{"compound": "Im-3m W(110) on Pm-3m BaZrO3(100), fit 2", "method": "r2SCAN+rVV10 with HSE06 band edges", "remark": "this method failed a lab check: a barrier's change between two metals on one substrate", "Schottky barrier Φn [eV]": 1.18, "Schottky barrier Φp [eV]": 3.50}
{"compound": "Fm-3m Pt(100) on R-3m NaYS2(10-14)", "method": "r2SCAN+rVV10 with HSE06 band edges", "remark": "this method failed a lab check: a barrier's change between two metals on one substrate", "Schottky barrier Φn [eV]": 1.27, "Schottky barrier Φp [eV]": 1.92}
{"compound": "face-centered cubic Al(100) on a cubic ZnAl2O4(110) substrate, fit 4", "method": "r2SCAN+rVV10 with HSE06 band edges", "remark": "this method failed a lab check: a barrier's change between two metals on one substrate", "Schottky barrier Φn [eV]": 1.89, "Schottky barrier Φp [eV]": 4.15}
{"compound": "Zn/Cd2SeTe(001) Schottky junction", "method": "r2SCAN with HSE06 band edges", "remark": "this method failed a lab check: a barrier's change between two contacts on one III–V crystal; this method failed a lab check: a barrier's change between two nitrides or other such compounds on Si or Ge", "Schottky barrier Φn [eV]": -0.0298, "Schottky barrier Φp [eV]": 1.13}
{"compound": "cubic ThN(100) on a cubic CaSe(100) substrate", "method": "r2SCAN+rVV10 with HSE06 band edges", "remark": "this method failed a lab check: a barrier's change between two metals on one substrate", "Schottky barrier Φn [eV]": 0.160, "Schottky barrier Φp [eV]": 2.69}
{"compound": "orthorhombic HfSi(210) on a zinc-blende BN(100) substrate", "method": "r2SCAN+rVV10 with HSE06 band edges", "remark": "this method failed a lab check: a barrier's change between two metals on one substrate", "Schottky barrier Φn [eV]": 4.03, "Schottky barrier Φp [eV]": 1.77}
{"compound": "cubic TaN(100) on a hexagonal BN(0001) substrate", "method": "r2SCAN+rVV10 with HSE06 band edges", "remark": "this method failed a lab check: a barrier's change between two metals on one substrate", "Schottky barrier Φn [eV]": 1.11, "Schottky barrier Φp [eV]": 4.41}
{"compound": "cubic TiN(100) on an α-CaF2(110) substrate", "method": "r2SCAN+rVV10 with HSE06 band edges", "remark": "this method failed a lab check: a barrier's change between two metals on one substrate", "Schottky barrier Φn [eV]": 2.26, "Schottky barrier Φp [eV]": 7.23}
{"compound": "P63/mmc Ru(0001) on P42/mnm SnO2(100), fit 2", "method": "r2SCAN+rVV10 with HSE06 band edges", "remark": "this method failed a lab check: a barrier's change between two metals on one substrate", "Schottky barrier Φn [eV]": -0.385, "Schottky barrier Φp [eV]": 3.24}
{"compound": "tetragonal TiAl(101) on an ilmenite-type CaSnO3(0001) substrate", "method": "r2SCAN+rVV10 with HSE06 band edges", "remark": "this method failed a lab check: a barrier's change between two metals on one substrate", "Schottky barrier Φn [eV]": -0.402, "Schottky barrier Φp [eV]": 5.21}
{"compound": "hexagonal Nb5N6(10-12) on a rosiaite-type PbSb2O6(10-11) substrate", "method": "r2SCAN+rVV10 with HSE06 band edges", "remark": "this method failed a lab check: a barrier's change between two metals on one substrate", "Schottky barrier Φn [eV]": 0.695, "Schottky barrier Φp [eV]": 2.52}
{"compound": "Co2Si on AlGaSb2(110)", "method": "r2SCAN with HSE06 band edges", "remark": "this method failed a lab check: a barrier's change between two contacts on one III–V crystal; this method failed a lab check: a barrier's change between two nitrides or other such compounds on Si or Ge", "Schottky barrier Φn [eV]": 0.217, "Schottky barrier Φp [eV]": 0.631}
{"compound": "monolayer ZrSe2 on an IrO2(110) electrode", "method": "r2SCAN+rVV10 with HSE06 band edges", "remark": "this method failed a lab check: a barrier's change between two contacts, against spectra", "Schottky barrier Φn [eV]": 0.674, "Schottky barrier Φp [eV]": 0.368}
{"compound": "cubic HoTe(100) on a hexagonal AlN(10-10) substrate", "method": "r2SCAN+rVV10 with HSE06 band edges", "remark": "this method failed a lab check: a barrier's change between two metals on one substrate; 4f levels left out", "Schottky barrier Φn [eV]": 2.18, "Schottky barrier Φp [eV]": 3.47}
{"compound": "Sc3Si5 on CdSe(000-1)", "method": "r2SCAN with HSE06 band edges", "remark": "this method failed a lab check: a barrier's change between two contacts on one III–V crystal; this method failed a lab check: a barrier's change between two nitrides or other such compounds on Si or Ge", "Schottky barrier Φn [eV]": -0.350, "Schottky barrier Φp [eV]": 1.77}
{"compound": "P-Ti3AlC(100) on a B1 MgO(100) substrate", "method": "r2SCAN+rVV10 with HSE06 band edges", "remark": "this method failed a lab check: a barrier's change between two metals on one substrate", "Schottky barrier Φn [eV]": 2.19, "Schottky barrier Φp [eV]": 4.51}
{"compound": "Ag/Si(001) Schottky junction", "method": "r2SCAN with HSE06 band edges", "Schottky barrier Φn [eV]": 0.666, "Schottky barrier Φp [eV]": 0.453, "lab value": "Ag on Si: Schottky barrier for electrons 0.78 eV (single crystal, (111) face, 298 K, flat-band barrier, unreconstructed (1x1) interface, C-V), Schottky barrier for holes 0.54 eV (300 K)"}
{"compound": "CaF2-type NiSi2(111) on a SiO2(101) [I-42d] substrate", "method": "r2SCAN+rVV10 with HSE06 band edges", "remark": "this method failed a lab check: a barrier's change between two metals on one substrate", "Schottky barrier Φn [eV]": 3.32, "Schottky barrier Φp [eV]": 4.50}
{"compound": "body-centered cubic Mo(100) on a B1 MgO(100) substrate, fit 2", "method": "r2SCAN+rVV10 with HSE06 band edges", "remark": "this method failed a lab check: a barrier's change between two metals on one substrate", "Schottky barrier Φn [eV]": 1.81, "Schottky barrier Φp [eV]": 4.88}
{"compound": "hexagonal FeSn(0001) on a hexagonal GaN(10-10) substrate", "method": "r2SCAN+rVV10 with HSE06 band edges", "remark": "this method failed a lab check: a barrier's change between two metals on one substrate", "Schottky barrier Φn [eV]": 1.28, "Schottky barrier Φp [eV]": 1.91}
{"compound": "orthorhombic Cu3Sn(100) on a cubic ZnS(110) substrate", "method": "r2SCAN+rVV10 with HSE06 band edges", "remark": "this method failed a lab check: a barrier's change between two metals on one substrate", "Schottky barrier Φn [eV]": 1.39, "Schottky barrier Φp [eV]": 2.02}
{"compound": "cubic ErSb(100) on a cubic SrS(100) substrate", "method": "r2SCAN+rVV10 with HSE06 band edges", "remark": "this method failed a lab check: a barrier's change between two metals on one substrate; 4f levels left out", "Schottky barrier Φn [eV]": 0.469, "Schottky barrier Φp [eV]": 2.95}
{"compound": "I41md NbAs(001) on Cmc21 Bi2GeO5(100)", "method": "r2SCAN+rVV10 with HSE06 band edges", "remark": "this method failed a lab check: a barrier's change between two metals on one substrate", "Schottky barrier Φn [eV]": 0.958, "Schottky barrier Φp [eV]": 2.57}
{"compound": "P63/mmc Ti2AlC(0001) on Cm B4C(010)", "method": "r2SCAN+rVV10 with HSE06 band edges", "remark": "this method failed a lab check: a barrier's change between two metals on one substrate", "Schottky barrier Φn [eV]": 2.33, "Schottky barrier Φp [eV]": 1.45}